Calculated properties

| crystal | space group | case | theory | remark | dissolution energy neglecting zero-point vibrations [eV] | energy of dissolution (r2SCAN ZPVE included) [eV] |
|---|---|---|---|---|---|---|
| Pt | Fm-3m | B trapped at a vacancy, B next to 5 Pt, including the vacancy's formation, B taken from B2H6 with release of H2 | RPBE on rescaled r2SCAN geometries | not checked against measurements; run without spin, though r2SCAN would give the crystal moments | 0.11 | -0.21 |